Within r2SCAN, the (10-11) facet of MgIn2N2 in R-3m (outermost layer In, subsurface N, from the bulk band edges) is found to have an E_vac − E_CBM of 3.86 eV.

Within HSE06, the (100) facet of Ba2CoSi2O7 in P-42_1m (outermost layer O, subsurface Ba, from the bulk band edges) is found to have an E_vac − E_CBM of 1.27 eV.

Within HSE06, the (10-10) facet of LiMg4Os2H13 in P6_3/mmc (outermost layer a half-occupied layer of Mg4H6, subsurface 4 H, from the bulk band edges) is found to have an E_vac − E_CBM of 1.08 eV.

The (11-1) facet of ScAl3N4 in Cm (outermost layer ScAlN2, subsurface Al2N2, from the bulk band edges) was studied in HSE06, where its E_vac − E_CBM equals -0.23 eV.

Within HSE06, the (001) surface of perovskite BaZrS3 in Pnma (ending in 2 S over S, from the bulk band edges) is found to have an E_vac − E_CBM of 4.79 eV.

The (10-1) facet of La2NiScO6 in P2_1/c (outermost layer O, subsurface O and O, from the bulk band edges) was studied in HSE06, where its E_vac − E_CBM equals 3.97 eV.

The (001) facet of Cu3GaAl2Se6 in C2 (outermost layer CuAlSe2, subsurface CuAlSe2 and CuAlSe2, from the bulk band edges) was studied in HSE06, where its E_vac − E_CBM equals 3.99 eV.

Within r2SCAN, the (010) facet of Sr2InTaO6 in P2_1/c (outermost layer O, subsurface O and SrO, from the bulk band edges) is found to have an E_vac − E_CBM of 2.07 eV.

Within r2SCAN+rVV10, the (101) facet of mixed-valence perovskite CsAuI3 (outermost layer a half-occupied layer of Au, subsurface I, from the bulk band edges) is found to have an E_vac − E_CBM of 5.19 eV.

The (001) facet of FeRuO4 in P2_1/c (outermost layer O, subsurface O and FeRu, from the bulk band edges) was studied in r2SCAN, where its E_vac − E_CBM equals 5.76 eV.

Within r2SCAN, the (100) facet of LiBeP in P4/nmm (outermost layer a half-occupied layer of LiBeP, subsurface LiBeP, from the bulk band edges) is found to have an E_vac − E_CBM of 3.03 eV.

The (10-10) surface of CaCO3 in P321 (ending in O over CaCO, from the bulk band edges) was studied in HSE06, where its E_vac − E_CBM equals 1.23 eV.

Within HSE06, the (010) facet of AlTiW2O8 in P-1 (outermost layer 2 O, subsurface AlTiO2, from the bulk band edges) is found to have an E_vac − E_CBM of 3.26 eV.

The (001) facet of SrTa2V2O11 in Cm (outermost layer a half-occupied layer of SrO2, subsurface V and 2 O, from the bulk band edges) was studied in HSE06, where its E_vac − E_CBM equals 2.69 eV.

Within HSE06, the (100) facet of In3AlSb4 in P-43m (outermost layer a half-occupied layer of In, subsurface 2 Sb, from the bulk band edges) is found to have an E_vac − E_CBM of 3.83 eV.

The (101) facet of RbK2PdF5 in P4/mbm (outermost layer F (out of RbPdF), subsurface F, K, K and F, from the bulk band edges) was studied in r2SCAN, where its E_vac − E_CBM equals 3.69 eV.

Within r2SCAN, the (101) facet of orthorhombic dibarium silicate (outermost layer 2 O, subsurface Ba, from the bulk band edges) is found to have an E_vac − E_CBM of -0.27 eV.

The (0001) facet of Li3SrMnN3 in R-3 (outermost layer 3 Li, subsurface 3 N, from the bulk band edges) was studied in HSE06, where its E_vac − E_CBM equals 0.65 eV.

The (01-12) facet of CuSbS3 in R-3 (outermost layer S, subsurface Sb, from the bulk band edges) was studied in r2SCAN+rVV10, where its E_vac − E_CBM equals 5.09 eV.

The (010) surface of Sc2TeS2 in Immm (ending in Sc2TeS2 over Sc2TeS2, from the bulk band edges) was studied in r2SCAN+rVV10, where its E_vac − E_CBM equals 4.44 eV.

The (11-1) facet of Cd2Zn2TeSe3 in C2 (outermost layer Te, subsurface CdZn, from the bulk band edges) was studied in r2SCAN+rVV10, where its E_vac − E_CBM equals 4.53 eV.

The (21-30) facet of 6H-zinc monoselenide in P6_3mc (outermost layer ZnSe, subsurface ZnSe, from the bulk band edges) was studied in r2SCAN, where its E_vac − E_CBM equals 4.15 eV. Experimentally, ZnSe (F-43m) has an electron affinity of 3.9 eV.

The (11-20) facet of barium platinate (BaPtO3) in P6_3mc (outermost layer O, subsurface BaPtO, from the bulk band edges) was studied in HSE06, where its E_vac − E_CBM equals 2.46 eV.

Within r2SCAN, the (100) facet of yttrium polyphosphate (YP3O9) in P2_1/m (outermost layer O, subsurface 5 O, from the bulk band edges) is found to have an E_vac − E_CBM of 1.92 eV.

Within r2SCAN+rVV10, the (011) facet of Ba6As2PN in P2_1/c (outermost layer a half-occupied layer of Ba, subsurface Ba, from the bulk band edges) is found to have an E_vac − E_CBM of 1.91 eV.

The (010) facet of ZnInON in Pmc2_1 (outermost layer InO, subsurface ZnN, from the bulk band edges) was studied in HSE06, where its E_vac − E_CBM equals 4.31 eV.

Within r2SCAN+rVV10, the (110) facet of K3BP2 in C2/c (outermost layer KP, subsurface K, from the bulk band edges) is found to have an E_vac − E_CBM of 1.17 eV.

Within r2SCAN, the (101) facet of RbCuO in I4/mmm (outermost layer a half-occupied layer of Rb, subsurface O, from the bulk band edges) is found to have an E_vac − E_CBM of 0.40 eV.

The (20-1) facet of C12H8FeN10 in C2/m (outermost layer H, subsurface H (out of NH), C, C (out of CH), H, a half-occupied layer of C, C, H (out of CH), N, N, N (out of NH), 2 C, 2 N and Fe, from the bulk band edges) was studied in r2SCAN+rVV10, where its E_vac − E_CBM equals 1.66 eV.

The (102) surface of Cu[B(OH)4]Cl in P4/n (ending in half a plane of H over O (out of OH), half a plane of Cu2O2H2Cl2, H (out of OH), BO, O, half a plane of H and 2 H, from the bulk band edges) was studied in r2SCAN, where its E_vac − E_CBM equals 4.98 eV.

The (111) facet of sodium trifluorocuprate (NaCuF3) in P2_1/c (outermost layer 2 F, subsurface F, from the bulk band edges) was studied in HSE06, where its E_vac − E_CBM equals 3.95 eV.

The (010) facet of CdZn2Se3 in Cc (outermost layer CdZnSe, subsurface Se, from the bulk band edges) was studied in r2SCAN+rVV10, where its E_vac − E_CBM equals 4.44 eV.